First-principles data

DD-PBE0 on HSE06 geometries run on alpha-quartz SiO2, Zr–H complex (Zr_Si–H_i), charge 0, spin 1/2, about C1 symmetry, nucleus: O with 2 Si at 1.61 Å, 3.72 Å from the atom with the most spin (remark: this charge is never the stable one) finished: ¹⁷O A_iso = -20.5 MHz, ¹⁷O dipolar hyperfine coupling T (A∥ = a_iso + 2T) = -3.59 MHz, ¹⁷O C_Q = -5.76 MHz, spin density integrated over the atom's Voronoi cell = 0.038 electrons
r²SCAN on HSE06 geometries run on ZnGaInO4 (P2/m), F–F complex (F_i–F_i), Ga and Zn ordered in rows, charge -1, spin 1/2, about Cs symmetry, nucleus: O with 2 Ga at 1.91 Å and 1 Zn at 2.24 Å, part of the defect and with the most spin (remark: this charge is never the stable one; in a test radical the isotropic part was over 25% off the all-electron value) finished: ¹⁷O A_iso = -87.2 MHz, ¹⁷O dipolar hyperfine coupling T (A∥ = a_iso + 2T) = -110 MHz
PBEsol on HSE06 geometries run on alpha-Al2O3, Fe interstitial defect, charge +1, spin 3/2, about Ci symmetry, nucleus: O with 4 Al at 1.88 to 2.04 Å and 1 Fe at 2.06 Å, 2.06 Å from the atom with the most spin, mean of 4 alike finished: ¹⁷O A_iso = -14.0 MHz, ¹⁷O dipolar hyperfine coupling T (A∥ = a_iso + 2T) = -2.63 MHz, ¹⁷O C_Q = 1.45 MHz, spin density integrated over the atom's Voronoi cell = 0.055 electrons
r²SCAN on HSE06 geometries run on Si2N2O (Cmc21), Zn dopant on a Si site, charge 0, spin 1, about C1 symmetry, nucleus: O with 2 Si at 1.61 to 1.63 Å, 2.66 Å from the atom with the most spin (remark: in a test radical the isotropic part was over 25% off the all-electron value) finished: ¹⁷O A_iso = -6.62 MHz, ¹⁷O dipolar hyperfine coupling T (A∥ = a_iso + 2T) = -2.39 MHz
DFT-HSE06 run on zircon-type HfSiO4, Si vacancy, charge 0, spin 1, about C1 symmetry, nucleus: O with 1 O at 1.21 Å, part of the defect and with the most spin (remark: a lower, rearranged state exists; the state is in doubt) finished: ¹⁷O A_iso = -46.8 MHz, ¹⁷O dipolar hyperfine coupling T (A∥ = a_iso + 2T) = 51.4 MHz, ¹⁷O C_Q = -8.26 MHz, EFG asymmetry (V_xx − V_yy)/V_zz = 0.11, spin density integrated over the atom's Voronoi cell = 1.078 electrons, N_s↑ − N_s↓ in the atom's PAW sphere = 0.017 electrons
DD-PBE0 on HSE06 geometries run on monoclinic ZrO2, O self-interstitial, charge +1, spin 1/2, about C1 symmetry, nucleus: O with 1 O at 1.36 Å and 3 Zr at 2.19 to 2.79 Å, part of the defect and with the most spin (remark: this charge is never the stable one) finished: ¹⁷O A_iso = -39.3 MHz, ¹⁷O dipolar hyperfine coupling T (A∥ = a_iso + 2T) = -101 MHz, spin density integrated over the atom's Voronoi cell = 0.543 electrons
DD-PBE0 on HSE06 geometries run on monoclinic HfO2 (P21/c), F on O's site next to interstitial F, charge -1, spin 1/2, on the O site with 3 Hf at a mean 2.08 Å, about C1 symmetry, nucleus: O with 4 Hf at 2.12 to 2.30 Å, 2.12 Å from the atom with the most spin finished: ¹⁷O A_iso = -2.90 MHz, ¹⁷O dipolar hyperfine coupling T (A∥ = a_iso + 2T) = -5.57 MHz, ¹⁷O C_Q = 0.29 MHz, spin density integrated over the atom's Voronoi cell = 0.078 electrons
DD-PBE0 on HSE06 geometries run on wurtzite ZnO, Co dopant on a Zn site, charge 0, spin 3/2, about C3v symmetry, nucleus: O with 4 Zn at 1.97 to 1.98 Å, 3.22 Å from the atom with the most spin finished: ¹⁷O A_iso = -0.09 MHz, ¹⁷O dipolar hyperfine coupling T (A∥ = a_iso + 2T) = -0.36 MHz, ¹⁷O C_Q = 0.07 MHz, spin density integrated over the atom's Voronoi cell = 0.002 electrons
DFT-HSE06 run on HfZrO4 (Pc), Ti on Hf's site, polar orthorhombic phase, Hf and Zr in alternate (001) planes, charge -2, spin 1, about C1 symmetry, nucleus: O with 2 Zr at 2.09 to 2.21 Å, 1 Hf at 2.13 Å and 1 Ti at 2.26 Å, 2.26 Å from the atom with the most spin finished: ¹⁷O A_iso = 0.82 MHz, ¹⁷O dipolar hyperfine coupling T (A∥ = a_iso + 2T) = -0.81 MHz, ¹⁷O C_Q = -1.35 MHz, EFG asymmetry (V_xx − V_yy)/V_zz = 0.70, spin density integrated over the atom's Voronoi cell = 0.035 electrons, p-orbital spin population in the atom's PAW sphere = 0.004 electrons
PBEsol on HSE06 geometries run on bixbyite In2O3 (Ia-3), F–F complex (F_i–F_i), charge -1, spin 1/2, about C1 symmetry, nucleus: O with 3 In at 2.13 to 2.26 Å and 1 F at 2.31 Å, with the most spin finished: ¹⁷O A_iso = -28.7 MHz, ¹⁷O dipolar hyperfine coupling T (A∥ = a_iso + 2T) = -101 MHz, ¹⁷O C_Q = -9.12 MHz, spin density integrated over the atom's Voronoi cell = 0.681 electrons
DFT-HSE06 run on rutile SnO2, oxygen–tin divacancy (V_O–V_Sn), charge -1, spin 1/2, about C1 symmetry, nucleus: O with 2 Sn at 2.07 to 2.09 Å, with the most spin finished: ¹⁷O A_iso = -50.8 MHz, ¹⁷O dipolar hyperfine coupling T (A∥ = a_iso + 2T) = -134 MHz, ¹⁷O C_Q = -14.3 MHz, EFG asymmetry (V_xx − V_yy)/V_zz = 0.68, spin density integrated over the atom's Voronoi cell = 0.918 electrons, N_s↑ − N_s↓ in the atom's PAW sphere = 0.013 electrons